Simulation summary

formula & system & theory & remark & result \\
\hline
standard-density a-SiO$_2$ network prepared by the bond-switch technique & one NH3 molecule, at rest in the deepest energy well of a single cell, centered 2.28 Å from the closest atom of the undisturbed matrix, with a closest contact of 2.03 Å between N and Si & r2SCAN+rVV10 & the glass is a bond-switching model & harmonic vibrational frequency of the guest's highest mode with the glass atoms frozen 3520 1/cm; 2nd highest harmonic normal-mode frequency of the gas species with the glass network fixed 3520 1/cm; 3rd highest harmonic vibrational wavenumber of the guest in the rigid glass 3410 1/cm; guest harm. vib. freq. (4th highest, glass fixed) 1630 1/cm; guest harm. vib. freq. (5th highest, glass fixed) 1630 1/cm; guest harm. vib. freq. (6th highest, glass fixed) 1280 1/cm \\
porous organosilicate glass (SiCOH) with a CH3:Si ratio of 2:3 (Si$_{27}$C$_{18}$O$_{45}$H$_{54}$ model) & one He atom, at rest in the deepest energy well of a single cell, centered 2.83 Å from the closest atom of the undisturbed matrix, with a closest contact of 2.83 Å between He and H & r2SCAN+rVV10 & the glass is a bond-switching model & harmonic vibrational frequency of the guest's highest mode with the glass atoms frozen 120 1/cm; 2nd highest harmonic normal-mode frequency of the gas species with the glass network fixed 100 1/cm; 3rd highest harmonic vibrational wavenumber of the guest in the rigid glass 60 1/cm \\